Computed values

MgCd₂Sc₆Pb₃ (space group C2/m, no. 12)
functional: PBEsol
Debye temperature from elastic constants: 259.6 K

Ir₈AgAu (space group P2/m, no. 10)
functional: PBEsol
Debye temperature from elastic constants: 356.8 K